Computed values

Crystal, System, Functional, Remark, E_diss at 0 K [eV]
the gas-phase dissociation Pt(MeCp)HMe2⁺ (rearranged) → PtHMe2 + MeCp⁺, -, ωB97M-V//ωB97X-D3(BJ), not checked against measurements; a ground state's spin is unsure, 4.30
the gas-phase dissociation MnCp(CO)(NH3)⁺ → MnCp(NH3) + CO⁺, -, ωB97M-V//ωB97X-D3(BJ), not checked against measurements; a ground state's spin is unsure, 9.56
gas-phase dissociation Pt(MeCp)Me2(NH2)⁺ → Pt(MeCp)Me(NH2)⁺ + CH3, -, ωB97M-V//ωB97X-D3(BJ), not checked against measurements, 1.32
the gas-phase dissociation SiCl3(hmds)⁻ → SiCl2(hmds) + Cl⁻, hmds: bis(trimethylsilyl)amido, ωB97M-V//ωB97X-D3(BJ), not checked against measurements, 1.54
gas-phase dissociation GeCl3(hfac)⁺ → GeCl3 + hfac⁺ (rearranged), hfac: hexafluoroacetylacetonato, ωB97M-V//ωB97X-D3(BJ), not checked against measurements, 3.11
gas-phase dissociation VH(OEt)3⁺ (rearranged) → V(OEt)3⁺ + H, -, ωB97M-V//ωB97X-D3(BJ), not checked against measurements, 2.62
the gas-phase dissociation PdH(hfac)⁻ → Pd(hfac)⁻ + H, hfac: hexafluoroacetylacetonato, ωB97M-V//ωB97X-D3(BJ), not checked against measurements, 2.85
gas-phase dissociation NbO(OH)(OiPr)2⁻ → NbO(OiPr)2 + OH⁻, -, ωB97M-V//ωB97X-D3(BJ), not checked against measurements, 3.45